DD-r²SCANH predicts that Mg3S4 (space group P-3m1, No. 164) has a DD-r2SCANH minimum direct gap minus fundamental gap of 0.00 eV.
r²SCAN+rVV10 gives hexagonal Ti3AlC2(0001) deposited on orthorhombic MgSiN2(010) a closest atomic contact across the interface of 2.05 angstrom and an interfacial dipole shift of 1.63 eV.
r²SCAN+rVV10 gives cubic ZnS(110) deposited on cubic InSb(110) a work of separation W_sep of 0.256 J/m^2, a closest atomic contact across the interface of 2.78 angstrom and an interfacial dipole shift of 0.660 eV.
r²SCAN+rVV10 with HSE06 band edges predicts that cubic NaBr(110) deposited on tetragonal HfSiO4(100) has a ΔEv (NaBr relative to HfSiO4) of 1.09 eV and a ΔEc (NaBr relative to HfSiO4) of -0.866 eV.